Crystal, Case, Method, Remark, Principal ¹⁴N hyperfine value (smallest in size) [MHz], Principal ¹⁴N hyperfine value (middle in size) [MHz], Principal ¹⁴N hyperfine value (largest in size) [MHz], Core-polarization part of the isotropic ¹⁴N hyperfine coupling [MHz]
β-Si3N4, "interstitial O neighboring interstitial H, charge 0, spin 1/2, about C1 symmetry, nucleus: N with 3 Si at 1.74 Å, 2.53 Å from the atom with the most spin", HSE06 hybrid DFT, this charge is never the stable one, -0.26, -0.27, 8.93, -2.89